Calculated properties

DFT (PBEsol) predicts that TiWN2 (P-6m2) (at 7.5 GPa) has a density of states within about 0.2 eV of the Fermi level of 0.462 states/eV per atom and a mean Fermi velocity of 2.590 10⁵ m/s.